DFT results

Formula; Space group; System; Theory; Remark; Result
Mo; Im-3m; Cu_Mo-N_i pair, 108-site supercell, 1.92 Å apart, sharing 4 host neighbours, N beside 5 Mo; PBEsol on rescaled r2SCAN geometries; "not checked against measurements; the interaction reaches far, so further shells and periodic images may matter"; binding energy (positive if they attract) 0.786 eV
SiH2CH3 adsorbed on Si-terminated IrSi(011) (axes b < a < c) precovered with 8.9 CH3 per nm²; -; 1.57 nm² cell; r2SCAN+rVV10//rev-vdW-DF2; "the same calculation in rev-vdW-DF2 missed its lab check on clean surfaces; the layer has a lower arrangement that the search missed"; "formation energy (against CH4(g), SiH4(g) and H2(g)) -0.52 eV; change in adsorption energy from the clean surface (positive if weaker) 1.07 eV"
wurtzite ZnO; P63mc; K on Zn's site, charge 0, spin 1/2, about Cs symmetry, nucleus: Zn with 4 O at 1.94 to 2.07 Å, 2.07 Å from the atom with the most spin; PBEsol on HSE06 geometries; another electronic state than HSE06's; "quadrupole coupling eQVzz/h of ⁶⁷Zn 17.8 MHz; net spin on the atom (in its Voronoi cell) 0.012 electrons"
aqueous conversion of [La(C2H4NO2)(OH)(H2O)7]⁺ (tricapped trigonal prismatic, singlet, ligand bound by 1 carboxyl O) to [La(C2H4NO2)(OH)(H2O)3]⁺ (octahedral, singlet, ligand bound by 1 amine N and 1 carboxyl O); -; "balanced by liquid water; ligand, in any protonation state: glycinate"; LC-ωPBE-D3(BJ)/SMD//B3LYP-D4 with no outer waters; not checked against measurements; standard Gibbs energy change at 25 °C -26.8 kJ/mol
bare Cu(110) surface; -; reaction NH3 → NH2* + H* (dissociative adsorption), 1.08 nm² cell; r2SCAN+rVV10; -; "H-N distance at the transition state (a bond that the reaction breaks) 1.61 Å; lower bound on the transition state's imaginary frequency 1171 cm-1"
monoclinic Ga2O3; -; N-for-O substitution neighboring a Ca-for-Ga substitution (NO–CaGa), charge +3, spin 1/2, on the O site with 3 Ga at a mean 1.91 Å and the Ga site with 6 O at a mean 2.00 Å, about C1 symmetry, nucleus: Ca with 5 O at 2.13 to 2.33 Å, part of the defect, 3.39 Å from the atom with the most spin; DD-PBE0 on HSE06 geometries; -; "quadrupole coupling eQVzz/h of ⁴³Ca -8.44 MHz; net spin on the atom (in its Voronoi cell) 0.003 electrons"
amorphous ternary oxide containing gallium and zinc in a mole ratio of 1 to 5; -; "Ga atom (bonded to 4 O; 2.64 Å from the defect) at interstitial H (charge +1; as a hydroxyl; nearest metals Zn at 2.4 Å, Ga at 2.5 Å, Zn at 2.6 Å, Ga at 2.6 Å and Zn at 2.8 Å)"; r2SCAN; "not checked against measurements; a learned potential made the glass; without the cell's charged background, about 0.2 eV higher per unit of positive charge; with the core hole its sign may differ"; "initial-state Ga 1s binding-energy shift (relative to its element's mean in the defect-free film) 0.09 eV; initial-state Ga 1s binding-energy shift (relative to the same atom without the defect) 0.20 eV"
amorphous Ga-Zn oxide (Ga:Zn = 5:1); -; "Ga atom (neighbours O at 1.82, 1.86 and 1.88 Å; H at 1.55 Å; nearest metal Ga at 3.14 Å; 1.55 Å from the defect) at an O vacancy holding one H (charge +1; as H on metal; the missing O was bonded to 3 Ga; nearest metals Ga at 1.8 Å, Ga at 2.3 Å, Ga at 3.1 Å, Zn at 3.1 Å and Ga at 3.5 Å)"; HSE06 ΔSCF on r2SCAN geometries; "not checked against measurements; a learned potential made the glass; without the cell's charged background, about 0.2 eV higher per unit of positive charge"; core-level Ga 2p binding-energy shift (relative to its element's mean in the defect-free film) 0.17 eV
diamond cubic Si; Fd-3m; Bi on Si's site next to S on Si's site, charge 0, spin 1/2, about Cs symmetry, nucleus: Si with 4 Si at 2.36 to 2.37 Å, 5.85 Å from the atom with the most spin, mean of 2 alike; DD-PBE0 on HSE06 geometries; probably depends on the cell's size; net spin on the atom (in its Voronoi cell) 0.009 electrons
wurtzite GaN; P63mc; interstitial Ta, net spin 1 μB at charge +4 and 0 μB at charge +3, in a metastable form at charge +3; HISS; "the same atoms are lower as another defect; an unsure charge correction; such barriers missed their lab check, and real ones can be far lower"; "classical capture barrier from the configuration-coordinate curves (electron capture at charge +4) 1.41 eV; Marcus capture barrier (electron capture at charge +4) 0.14 eV; classical capture barrier from the configuration-coordinate curves (hole capture at charge +3) 0.00 eV; Marcus capture barrier (hole capture at charge +3) 0.03 eV"
hydroxylated bixbyite Y2O3(111), with 3.1 bridging OH per nm²; -; "In atom (in C2H6In; bonded to 2 C, and to 2 O of the surface) of the adsorbed product of the step O-H* + InMe3 → O-InMe2* + CH4, coverage 0.52 per nm²"; r2SCAN on r2SCAN+rVV10 geometries; the product may have lower forms; "Bader charge of In (ground state) 1.39 e; Bader charge of In (with the core hole, counting its charge) 1.76 e; adsorbate's gain of Bader electrons with the core hole (which overstates the charge transfer) 0.29"
amorphous Al2O3 on amorphous In3GaZn2O8; -; "O atom (bonded to 3 Al at 1.83 to 2.13 Å and 1 In at 2.36 Å; 2.3 Å from the defect's centre; 2.0 Å into the amorphous Al2O3 from the interface) at an O vacancy (charge 0; 1.2 Å into the amorphous Al2O3 from the interface) in a stack"; PBEsol ΔSCF on HSE06 geometries; "atoms' shifts narrowly missed their lab check; one small model of the interface"; "core-level O 1s binding-energy shift (relative to the same atom without the defect) 0.50 eV; initial-state part of the O 1s shift (relative to the same atom without the defect) 0.80 eV; final-state (screening) part of the O 1s shift (relative to the same atom without the defect) -0.30 eV"
a shorted capacitor of polar (Pca21) ZrO2 (001) between Mo-ended MoN(0001) electrodes; -; 8 cation planes thick, NiAs-type MoN strained to fit the film, abrupt single-domain model, polarization counted from cubic fluorite; PBEsol with a finer k-mesh on r2SCAN+rVV10 geometries; "the same calculation in r2SCAN+rVV10 missed its lab check; the electrode is strained by up to 7.6%; includes any change in the interface's bonding"; change in the electron barrier on polarization switching (pointing away from the electrode minus toward it) -0.87 eV
polar-oriented GaN with SiO2 overlayers; -; "added O atom (bonded to 3 Ga at 1.89 to 1.90 Å; 1.0 Å into the GaN from the interface at the N face (000-1) of GaN) at an N dangling bond (backed by three Ga) with O in place of the N (charge 0; 1.0 Å into the GaN from the interface at the N face (000-1) of GaN) in a stack"; PBEsol ΔSCF on HSE06 geometries; "atoms' shifts narrowly missed their lab check; one small model of the interface; includes this model's interface dipole"; "core-level O 1s binding-energy shift (relative to the mean line inside the amorphous SiO2 without the defect) -0.49 eV; initial-state part of the O 1s shift (relative to the mean line inside the amorphous SiO2 without the defect) 1.16 eV; final-state (screening) part of the O 1s shift (relative to the mean line inside the amorphous SiO2 without the defect) -1.65 eV"
a-HfO2 on monolayer MoS2; -; "O atom (bonded to 3 Hf at 2.02 to 2.25 Å; 1.9 Å from the defect's centre; 4.9 Å into the amorphous HfO2 from the interface) at an O vacancy (charge +2; 5.1 Å into the amorphous HfO2 from the interface) in a stack"; PBEsol ΔSCF on HSE06+D3(BJ) geometries; "atoms' shifts narrowly missed their lab check; one small model of the interface; includes a wider rearrangement of the stack"; "core-level O 1s binding-energy shift (relative to the mean line inside the amorphous HfO2 without the defect) 0.81 eV; initial-state part of the O 1s shift (relative to the mean line inside the amorphous HfO2 without the defect) 0.84 eV; final-state (screening) part of the O 1s shift (relative to the mean line inside the amorphous HfO2 without the defect) -0.03 eV"
amorphous indium gallium zinc oxide with an atomic ratio of In:Ga:Zn = 5:1:6; -; "O atom (bonded to 1 In and 3 Zn; 3.09 Å from the defect) at interstitial H (charge -1; as a hydroxyl; nearest metals Zn at 2.3 Å, In at 2.5 Å, Ga at 2.8 Å, In at 3.0 Å and Zn at 3.2 Å)"; LAK on r2SCAN geometries; "such values missed their lab check; a learned potential made the glass; it may ionize in a larger cell; metals trap two of the electrons, and in HSE06 such forms are almost never as stable as charge +1; includes a lasting rearrangement of the glass"; quadrupole coupling C_Q of ¹⁷O 2.34 MHz
low quartz (SiO2); -; Li interstitial defect neighboring a Sn-for-Si substitution (Li_{i}–Sn_{Si}), charge 0, spin 1/2, about C1 symmetry, nucleus: O with 1 Si at 1.59 Å and 1 Sn at 1.97 Å, 1.97 Å from the atom with the most spin; PBEsol on HSE06 geometries; -; "isotropic ¹⁷O hyperfine coupling a -107 MHz; axial ¹⁷O hyperfine coupling b (A∥ = a + 2b) -22.2 MHz; quadrupole coupling eQVzz/h of ¹⁷O -4.30 MHz; net spin on the atom (in its Voronoi cell) 0.143 electrons"
polar orthorhombic HfO2; Pca2_1; Sr-for-Hf substitution neighboring a N-for-O substitution (SrHf–NO), charge +2, at a 3-fold site of O, C1 symmetry, local vibrational mode: the highest of 2; RPBE at r2SCAN's lattice; its lab check passed, but had no case like this; harmonic wavenumber 1084 cm-1
Y- and V-codoped o-HfO2 (Pca2₁), Y at 3.12% and V at 3.12% of the cation sublattice; -; stress-free, one quasi-random Hf30YVO64 cell, single domain, axis 1 the long one and 3 along the polarization as counted from fluorite; PBEsol; not checked against measurements; "elastic constant C44 83 GPa; elastic constant C55 80 GPa; elastic constant C66 119 GPa"
CO adsorbed on Ir(100); -; -; RPBE//rev-vdW-DF2; the same calculation in rev-vdW-DF2 missed its lab check; "adsorption energy (negative if bound) -1.87 eV; formation energy (against CH4(g), H2O(g) and H2(g)) 0.84 eV"
a shorted capacitor of polar (Pca21) Hf0.5Zr0.5O2 (001) on Ti-ended TiN(111) and under Ta(110); -; 8 cation planes thick, ordered alloy, rock-salt TiN and bcc Ta strained to fit the film, abrupt single-domain model, polarization counted from cubic fluorite, polarized away from the top interface, at the interface that the polarization points away from; r2SCAN+rVV10; "not checked against measurements; the film became distorted at an interface"; "areal density of contacts from the film's Zr to the electrode's Ta 12.6 per nm²; shortest length of contacts from the film's Zr to the electrode's Ta 3.07 Å; mean length of contacts from the film's Zr to the electrode's Ta 3.37 Å"
zinc-blende CdTe; F-43m; Sn on Cd's site, charge 0, atom: Cd with 4 Te at 2.83 to 2.84 Å, 4.7 Å from the defect; r2SCAN ΔSCF; such values missed their lab check, which had only other elements; "core-level Cd 3d binding-energy shift (relative to the perfect crystal) 0.00 eV; initial-state part of the Cd 3d shift (relative to the perfect crystal) 0.02 eV; final-state (screening) part of the Cd 3d shift (relative to the perfect crystal) -0.02 eV"
calcium-doped ZrO2, monoclinic P21/c polymorph, 6.25% cation-site substitution, 3.12% of O sites vacant as compensation; -; clamped to the polar phase's (001) plane at 0% biaxial strain, in its own lowest orientation, one quasi-random Zr30Ca2O62 cell; PBEsol; not checked against measurements; "mean static permittivity (at fixed strain) 19.8; static permittivity normal to the film (at fixed strain, with its long axis along the film's normal and its twofold axis in the film's plane) 17.0; mean optical permittivity 5.15; lowest principal static permittivity (at fixed strain) 16.9; middle principal static permittivity (at fixed strain) 20.9; highest principal static permittivity (at fixed strain) 21.5"
cubic BAs; -; missing B atom neighboring a Be-for-B substitution (VB–BeB), in its lowest form at each charge; HSEsol; "the spin is unsure; the pair may not be bound; not checked against measurements"; "lowest principal value of the elastic dipole (positive if it expands the crystal) (charge -2, Fermi level at the valence band top) -16.8 eV; middle principal value of the elastic dipole (positive if it expands the crystal) (charge -2, Fermi level at the valence band top) 9.5 eV; highest principal value of the elastic dipole (positive if it expands the crystal) (charge -2, Fermi level at the valence band top) 10.4 eV"